SiO2 (P42/mnm), rutile-type structure, in tension along [110], other stresses relaxed
functional: DFT (r2SCAN)
remark: past the first instability in r2SCAN
min. Si-O distance at max. stress (neighbors defined at zero strain): 1.71 Å
maximum Si–O bond length at peak stress (bonds as defined in the unstrained crystal): 2.22 Å